Calculated properties

## amorphous indium gallium oxide with an atomic In:Ga ratio of 1:1, Ga atom (with a share of the trapped electrons; neighbours O at 1.89, 1.91 and 1.93 Å; nearest metal Ga at 2.58 Å; 1.56 Å from the defect) at an O vacancy holding one H (charge -1; as H on metal; the missing O was bonded to 1 In and 2 Ga; nearest metals Ga at 1.6 Å, Ga at 1.6 Å, In at 2.3 Å, In at 3.4 Å and Ga at 3.6 Å)
HSE06 on r2SCAN geometries results
remark: such values missed their lab check; a learned potential made the glass; metals trap two of the electrons, and in HSE06 such forms are almost never as stable as charge +1
gallium-71 quadrupolar coupling C_Q: 26.1 MHz
asymmetry parameter η of the electric field gradient tensor: 0.59

## atomic O on the Pd(111) surface, the most weakly bound atom of an adsorbed layer of 15.1 O atoms/nm² (9 per cell), with the others left on the surface, most stable site
rev-vdW-DF2 results
remark: metastable, as a structure with a displaced host atom lies over 1 eV lower
signed vertical distance of O above the clean slab's top atoms: 1.20 Å
O–Pd nearest-neighbour distance: 2.00 Å
distance between O and its nearest O neighbour in the adsorbed layer: 2.76 Å

## baddeleyite (zirconia), As atom occupying an O lattice site, on the O site with 3 Zr neighbours at a mean 2.09 Å, net spin 1 μB at charge +6 and 0 μB at charge +5, in a metastable form at charge +5
r2SCAN results
remark: it has rearranged away from the named sites; one charge is never the lowest (negative U); an unsure charge correction; such energies were too low in their lab check
vertical emission energy for radiative capture of an electron by the defect in charge state +6: 2.36 eV

## (10-10) face of GaN with no preadsorbed species, etch step *Ga + *NH2 + HBr(g) → *Ga-Br + NH3(g) (HBr turning NH2 into NH3; once the site has reacted with 2 HBr), 0.99 nm² cell
rev-vdW-DF2//r2SCAN+rVV10 results
remark: not checked against measurements
reaction energy ΔE_r (free reactants → free products): 0.25 eV

## c-boron arsenide, interstitial Co atom, in the lowest form on its migration path
HSE06 results
remark: not checked against measurements
lowest principal elastic dipole moment at charge 0 (positive sign: defect expands the lattice): 6.6 eV
intermediate eigenvalue of the elastic dipole tensor in charge state 0 (positive for lattice expansion): 7.6 eV
highest principal component of the elastic dipole tensor, P_max (charge state 0, positive for expansion of the host): 7.6 eV

## aqueous cleavage of the Si-Si bond of SiH-Si at a corner of a ten-atom cage cut from silicon and capped with H, as on a (111) face (a cluster model of silicon) by acid hydrolysis with H3O⁺, 3 further explicit waters, etchant at 1 mol/L, direct path with no adduct
ωB97M-V/C-PCM//B3LYP-D4 results
remark: this method missed its lab check; probably too high, as the hydronium must stay beside the bond
Gibbs energy of activation at 25 °C taken as the largest increase from the reactants or any preceding minimum: 204.3 kJ mol⁻¹
log10 of the Eyring rate constant per bond (s⁻¹) at 25 °C and 1 M etchant: -23.0

## extra Ir atom in amorphous phosphosilicate with eight Si per P, charge 0, mean over cells' lowest sites
PBEsol on r2SCAN geometries results
remark: not checked against measurements; the glass is a bond-switching model
solution energy relative to bulk Ir: 4.57 eV
incorporation energy relative to an isolated Ir atom: -3.80 eV

## Ru solute at the fcc Ir Σ5 (001) twist boundary, substituting for Ir, 2.71 solute atoms per nm²
PBEsol + Landauer transport results
remark: the same calculation in r2SCAN missed its lab check on pure metals' clean boundaries; may not be converged
additional specific resistance due to the solute: 0.029 fΩ m²
RA product: 0.629 fΩ m²
mean electron reflection probability: 56.2 %
areal Landauer conductance: 0.8931 ×10¹⁵ S/m²

## AlI3 on the CH3O-modified Al3Ta(110) slab (aluminum termination, initial CH3O surface density 8.6 per nm²), 1.4 nm² cell
r2SCAN+rVV10//rev-vdW-DF2 results
remark: the same calculation in rev-vdW-DF2 missed its lab check on clean surfaces; an adsorbed state may be short-lived; the layer has a lower arrangement that the search missed; it binds differently on the clean surface
ΔE_ads relative to the clean surface (positive = weaker adsorption): 2.13 eV

## In on Al's site near the interface of Al2O3 on As-terminated In0.5Ga0.5As(001), 0.4 Å into the amorphous Al2O3 from interface 1, the upper As-terminated (001) face of In0.5Ga0.5As against Al2O3, at a site bonded to 4 O
TASK results
remark: one site in one model; shallow levels aren't counted; includes a wider rearrangement of the stack
q(E_F = E_VBM), In0.5Ga0.5As: 0.00 e
q(E_F = E_CBM), In0.5Ga0.5As: -2 e

## hydrogenated amorphous silicon carbide (a-SiC:H, 42 at.% H, Si40C44H60 cell), reaction Si-Si + CH3OH → Si-OCH3 + H-Si of one molecule with one Si-Si bond, at one 2.47 Å bond picked as typical, with the attacked Si bonded to 3 C and 1 Si, and the leaving Si to 3 C and 1 Si at angles of 101°, 110° and 119° to the bond
PBE0-D3(BJ) on r2SCAN+rVV10 geometries results
remark: the same calculation in r2SCAN+rVV10 missed its lab check on reaction energies; the glass is a bond-switching model
energy of the product minus that of the free molecule plus the empty glass: 0.33 eV

## first transition state in the aqueous cleavage of the Sn-O bond of Sn(CH3)(OH)2-OSn(OH)2CH3 (a cluster model of a tin-oxo resist) by acetic acid, 3 further explicit waters, etchant at 1 mol/L, a path on which the metal first binds the new group; at this point: Sn-O forms and H transfer
B3LYP-D4/C-PCM results
remark: the vibrations don't confirm a saddle
r(Sn–O_leaving): 2.015 Å
imaginary frequency magnitude: 16 cm-1
forming Sn–O bond distance: 3.457 Å
angle between the forming bond and the leaving-group bond: 70 degrees

## amorphous gallium zinc oxide with an atomic Ga:Zn ratio of 1:2, O atom (bonded to 4 Zn; 2.88 Å from the defect) at an O vacancy with one H 3.9 Å away (charge -1; as H on metal; the missing O was bonded to 4 Zn; the metals nearest to the vacant site are Zn at 1.6 Å, Zn at 1.8 Å, Zn at 1.9 Å, Zn at 2.1 Å and Zn at 2.9 Å)
r2SCAN results
remark: not checked against measurements; a learned potential made the glass; it may ionize in a larger cell; metals trap two of the electrons, and in HSE06 such forms are almost never as stable as charge +1; without the cell's charged background, about 0.2 eV higher per unit of positive charge; with the core hole its sign may differ
O 1s binding energy shift without final-state effects, relative to the O average in the defect-free film: 0.02 eV
O 1s binding energy shift without final-state effects, relative to the same atom in the absence of the defect: 0.16 eV

## ordered Hf0.5Zr0.5O2 in Pc, Ga–Al defect pair (Ga_Hf–Al_Hf), polar orthorhombic phase, Hf and Zr in alternate (001) planes, charge -1, spin 1/2, about C1 symmetry, nucleus: Hf with 7 O at 2.05 to 2.30 Å, 3.59 Å from the atom with the most spin
DD-PBE0 on HSE06 geometries results
remark: this charge is never the stable one; the isotropic part lacks core polarization
Hf-177 isotropic HFCC: -7.40 MHz
axial part (A∥ − A_iso)/2 of the ¹⁷⁷Hf hyperfine tensor: 0.52 MHz

## binding of C8H4O4²⁻ to [Al(H2O)6]³⁺ in water to give [Al(C8H4O4)(H2O)4]⁺ and 2 H2O, ligand, in any protonation state: phthalate
ωB97M-V/C-PCM//B3LYP-D4 with no outer waters results
remark: the same calculation in ωB97M-V/SMD missed its lab check
log₁₀ K_bind (25 °C): 33.8

## the gas-phase ion-pair formation e⁻ + Y(NH2)(NMe2)2 → Y(NMe2)2⁺ + NH2⁻ + e⁻
PBE0-D3(BJ)//ωB97X-D3(BJ) results
remark: not checked against measurements
thermochemical threshold at 0 K: 8.62 eV